TASK predicts that an N vacancy near the interface of SiO2 deposited on the polar faces of GaN (Ga-face GaN(0001)/SiO2, interface no. 1, 1.3 Å on the GaN side) (remark: one site in one model; a metastable level in HSE06; the defect moves or rebonds away from this site; includes a wider rearrangement of the stack; its rebonding leaves an atom further out short of a bond; the same calculation in HSE06 missed its lab check) has a thermodynamic charge-state transition energy (+3/+2) from the valence band top of GaN of 1.44 eV and a thermodynamic charge-state transition energy (+2/+1) from the valence band top of GaN of 1.22 eV.
HISS gives interstitial hydrogen close to the interface between pseudomorphic Al0.25Ga0.75N and GaN(0001) (5.0 Å into the Al0.25Ga0.75N from interface 1, the Ga face, (0001), of GaN against Al0.25Ga0.75N, bonded to 1 Ga + 1 N at charge +1, bonded to 1 Al + 2 Ga at charge -1) (remark: one site in one model; the same calculation in HSE06 missed its lab check) a thermodynamic charge-state transition energy (+1/-1) from the valence band top of GaN of 3.30 eV.
TASK predicts that N-vacancy defect near the interface between Al2O3 and GaN(0001) (1.5 Å into the GaN from interface 1 (Ga-face (0001) GaN against Al2O3), site bonded to 4 Ga) (remark: one site in one model; a metastable level in HSE06; the same calculation in HSE06 missed its lab check) has a thermodynamic charge-state transition energy (0/-1) from the valence band top of GaN of 2.29 eV.
HSE06 gives an N DB with two Si back bonds near the Si3N4/GaN interfaces on the polar faces (3.3 Å deep in a-Si3N4 on Ga-face GaN (0001), interface 1) (remark: one site in one model; the glass itself may hold the carrier; the defect moves or rebonds away from this site; this method missed its lab check) a thermodynamic charge-state transition energy (0/-1) from the valence band top of GaN of 0.70 eV, a thermodynamic transition level (0/-1), energy below the conduction band edge of GaN of 2.51 eV, a Fermi level above the amorphous Si3N4 VBM at which charge states 0 and -1 have equal formation energy of 0.26 eV and a (0/-1) charge transition level below the CBM of amorphous Si3N4 of 4.18 eV.
HISS gives an N vacancy in the interfacial region of pseudomorphic Al0.5Ga0.5N on GaN(0001) (GaN (000-1) N-face against Al0.5Ga0.5N, interface 2, 6.2 Å into GaN, site bonded to 4 Ga) (remark: one site in one model; the same calculation in HSE06 missed its lab check) a thermodynamic charge-state transition energy (+3/+1) from the valence band top of GaN of 0.87 eV, a thermodynamic charge-state transition energy (+1/0) from the valence band top of GaN of 3.62 eV and a thermodynamic charge-state transition energy (0/-1) from the valence band top of GaN of 3.68 eV.
HISS gives an N dangling bond (backed by three Ga) near the interface of HfO2 on GaN(0001) (1.3 Å into the GaN from interface 2, the N face, (000-1), of GaN against HfO2) (remark: one site in one model; a metastable level in HSE06; the defect moves or rebonds away from this site; the same calculation in HSE06 failed its lab check on Si and SiC) a thermodynamic charge-state transition energy (+1/0) from the valence band top of GaN of 1.72 eV.